First-principles data

## ordered InSe₀.₇₅S₀.₂₅ in P3m1, no. 156
PBE+D3(BJ) results
calculated smallest direct gap: 0.412 eV

## Ba₃Mn₂O₉V in R-3m, no. 166
PBE+U results
lattice constant a: 5.786 Å
lattice constant c: 21.48 Å